HSEsol run on MoAl2 (space group Cmcm) finished: calculated E_gap = 0.00 eV; vs experiment: MoAl2 (phase not stated): band gap 0 eV (metallic, no gap)
PET-OMAD-S (machine-learned potential) run on L12 NbRu3 (space group Pm-3m), +1% uniaxial strain along [001] (remark: without LO-TO splitting) finished: top zone-centre optical mode = 214 cm-1